First-principles data

Crystal	Symmetry	System	Theory	Remark	Result
dehydrated surface of amorphous SiO₂ bearing strained, exposed Si centers and 1.4 free OH groups per square nanometer	-	reaction PH3 → PH2* + H* (with the H going to the surface's O, opening one of the surface's Si-O bonds), 1.45 nm² of surface per supercell	rev-vdW-DF2//r2SCAN+rVV10	r2SCAN+rVV10 missed its lab check on barriers; one patch of a glass that a learned potential made; the slab has a lower form	activation barrier (from the adsorbed state) 0.93 eV; transition-state energy (relative to the separated reactants) 0.32 eV
gas-phase reaction WOF₄(AsH₃)⁻ → WOF₃(AsH₃) + F⁻	-	-	ωB97M-V//ωB97X-D3(BJ)	not checked against measurements	dissociation energy at 0 K 3.97 eV
a-Na₂Si₂O₅	-	reaction Si-O + H2O → Si-OH + H-O of one molecule with one Si-O bond, minimum over the sampled bonds of this type	rev-vdW-DF2 on r2SCAN+rVV10 geometries	the same calculation in r2SCAN+rVV10 missed its lab check on reaction energies; a learned potential made the glass; the search is unsure in glasses with a metal	reaction energy (from the free gas and the empty glass, negative if favourable) -1.21 eV
F⁻-induced Ge-Ge bond breaking in Ge(OH)₃-GeH₃ (a germanium cluster model) in water	-	1 M etchant, 3 more waters treated explicitly, associative channel	LC-ωPBE-D3(BJ)/SMD//B3LYP-D4	this method missed its lab check	Gibbs energy of the reactant complex relative to the separated reactants (25 °C) 32.2 kJ/mol; Gibbs energy of the first intermediate relative to the separated reactants (adduct, 25 °C) 45.9 kJ/mol; Gibbs energy of the second transition state relative to the separated reactants (Ge-Ge breaks, 25 °C) 146.9 kJ/mol; Gibbs energy of the second intermediate relative to the separated reactants (with the bond broken and a new group on the center, 25 °C) 138.8 kJ/mol; Gibbs energy of the third transition state relative to the separated reactants (H transfer, 25 °C) 144.7 kJ/mol; Gibbs energy of the product complex relative to the separated reactants (25 °C) 21.9 kJ/mol
amorphous In-Ga-Zn oxide (In:Ga:Zn = 1:1:2)	-	In atom (bonded to 6 O at 2.04 to 2.30 Å), defect-free, quenched sample 2	HSE06 on r2SCAN geometries	such values missed their lab check, which had only other elements; a learned potential made the glass	quadrupole coupling C_Q of ¹¹⁵In -317 MHz
CHF₂ + CH₂F dissociation channel of the isolated CH₂FCHF₂ molecule	-	parent molecule: 1,1,2-trifluoroethane	PBE0-D3(BJ)//ωB97X-D3(BJ)	not checked against measurements	bond dissociation energy at 0 K 3.81 eV
amorphous InGaZnO4 of low density (4.75 g/cm³)	-	O atom (bonded to 4 Zn; 3.82 Å from the defect) at interstitial H (charge -1; as a hydroxyl; nearest metals Zn at 2.4 Å, In at 2.5 Å, Zn at 2.5 Å, Zn at 2.9 Å and Ga at 3.1 Å)	r²SCAN	not checked against measurements; a learned potential made the glass; metals trap two of the electrons, and in HSE06 such forms are almost never as stable as charge +1; without the cell's charged background, about 0.2 eV higher per unit of positive charge; with the core hole its sign may differ	initial-state O 1s binding-energy shift (relative to its element's mean in the defect-free film) -0.23 eV; initial-state O 1s binding-energy shift (relative to the same atom without the defect) 0.16 eV
AlN	-	point defect Naᵢ, each chemical potential set to the energy per atom of the pure element	rev-vdW-DF2 with HSE06 band edges	a lower state may be missing; not checked against measurements	formation energy with Fermi level in mid gap 4.82 eV; most stable charge with Fermi level in mid gap 1 e
gas-phase dissociative electron attachment e⁻ + tBuCOOH → tBu⁻ + HOCO	-	parent molecule: pivalic acid	r2SCAN-D4//ωB97X-D3(BJ)	not checked against measurements	thermochemical threshold energy at 0 K 3.69 eV
electron-induced heterolysis AlH₂(OH) → AlH₂⁺ + OH⁻ in the gas phase	-	-	r2SCAN-D4//ωB97X-D3(BJ)	not checked against measurements	thermochemical threshold energy at 0 K 11.01 eV
gas-phase dissociative electron attachment e⁻ + RuMeCl → RuMe⁻ + Cl	-	-	PBE0-D3(BJ)//ωB97X-D3(BJ)	not checked against measurements; a ground state's spin is unsure	thermochemical threshold energy at 0 K 3.05 eV
CH₃CC(a) → CH₃(a) + C2(a) at the Al-terminated RuAl(100) surface	-	-	optB88-vdW//rev-vdW-DF2	the same calculation in rev-vdW-DF2 missed its lab check	activation barrier from the adsorbed reactant 1.07 eV
SiClOCH₃* → SiOCH₃* + Cl* on the Si-terminated NbSi₂(10-12) surface	-	-	harmonic transition-state theory on optB88-vdW//rev-vdW-DF2	the same calculation in rev-vdW-DF2 missed its lab check on barriers	log10 of the forward rate constant in s⁻¹ (200 °C) 7.9; log10 of the forward rate constant in s⁻¹ (300 °C) 8.9; log10 of the forward rate constant in s⁻¹ (400 °C) 9.5; log10 of the backward rate constant in s⁻¹ (300 °C, per site at unit coverages) 3.9
Ca-Zr co-doped wurtzite AlN with 25% Ca and 25% Zr on the cation sites	-	σ = 0, single SQS configuration, Al₂₄Ca₁₂Zr₁₂N₄₈	LDA	the same calculation in r2SCAN+rVV10 missed its lab check	electromechanical coupling kt² 34.7 %
Mo(CH₃)I₃* fragmentation step giving MoI₃* + CH₃* on an Mo(110) slab	-	-	harmonic transition-state theory on optB88-vdW//rev-vdW-DF2	the same calculation in rev-vdW-DF2 missed its lab check on barriers; DFT didn't follow the whole path; the saddle is mainly another motion than the bond's breaking; further bonds break past the saddle	log10 of the forward rate constant in s⁻¹ (200 °C) 6.9; log10 of the forward rate constant in s⁻¹ (300 °C) 7.8; log10 of the forward rate constant in s⁻¹ (400 °C) 8.5
neutral V atom interacting with a neutral Fe atom in vacuum	-	lowest state found, E_int/V_nn, with V_nn the nuclear repulsion energy	scalar-relativistic r2SCAN	not checked against measurements	screening function (0.2 Å apart) 0.257; screening function (0.25 Å apart) 0.196; screening function (0.3 Å apart) 0.150; screening function (0.35 Å apart) 0.118; screening function (0.4 Å apart) 0.0949; screening function (0.45 Å apart) 0.0777
polar orthorhombic (Pca21) ZrO₂ with Al on 12.5% of the cation sites and compensating vacancies on 3.12% of the O sites	-	fully relaxed, one Zr₂₈Al₄O₆₂ SQS, lowest unconstrained polarization switching pathway found for 32 f.u.	PBEsol	not checked against measurements; the polar phase is strongly distorted	switching barrier 87.1 meV per formula unit
substitutional Co atom in the top layer of Ta(110)	-	-	r2SCAN+rVV10 on rescaled rev-vdW-DF2 geometries	the same calculation in rev-vdW-DF2 missed its lab check on pure metals; a lower magnetic state may have been missed	substitution energy (Co taken from ferromagnetic solid Co, Ta returned to solid Ta) 0.01 eV
H/Si(100)-(2×1) (1 H per dimer atom) + HCl (1.7 nm⁻²)	-	recoil ejection of SiH2 from the surface, recoil: 6.457 eV to whole SiH₂, direction: outward normal, Si-Si bonds to surface: 2, depth of group's Si below highest atom: 1.82 Å, cell: 1.18 nm², temperature: 0 K, one trajectory	r2SCAN molecular dynamics	-	magnetic moment within the SiH2's atomic spheres (at 206.84 fs) 0.00 μB; magnetic moment within the SiH2's atomic spheres (at 284.62 fs) 0.00 μB
Ru₂B₃	#194	-	r2SCAN + spin-orbit coupling	not checked against measurements	squared Drude plasma energy (along a) 26.7 eV²; squared Drude plasma energy (along c) 18.1 eV²
gas-phase reaction Ir(CO)3(NO) → Ir(CO)3 + NO	-	-	PBE0-D3(BJ)	-	Ir-N distance to the leaving ligand in the reactant 1.780 Å; total Wiberg-Mayer bond order to the leaving ligand 1.15; relaxed force constant of the bond that breaks 547 N/m; Bader charge on the leaving ligand in the reactant -0.36 e; electronic dissociation energy to unrelaxed fragments 351 kJ/mol
gas-phase dissociation MoCpCl⁻ → MoCp⁻ + Cl	-	-	ωB97M-V//ωB97X-D3(BJ)	not checked against measurements	dissociation energy at 0 K 5.28 eV
the aqueous oxidation of the Si-Si bond of Si(SiH3)2F-SiH3 (a cluster model of silicon) by HO2⁻	-	3 further explicit waters, etchant at 1 mol/L, multistep oxidation	B3LYP-D4/C-PCM	this method missed its lab check; rough, as its top isn't a saddle	Gibbs energy rise at 25 °C (between the two points that set ωB97M-V's barrier) 21.3 kJ/mol
4H-SiC	-	Si(C)–V(C), 4H polytype, charge -1, spin 1/2, on the quasi-cubic site of C and the quasi-cubic site of C, about C1 symmetry, nucleus: Si with 4 C at 1.87 to 1.89 Å, 3.17 Å from the atom with the most spin	DD-PBE0 on HSE06 geometries	the isotropic part lacks core polarization	isotropic ²⁹Si hyperfine coupling a -16.6 MHz; axial ²⁹Si hyperfine coupling b (A∥ = a + 2b) -0.42 MHz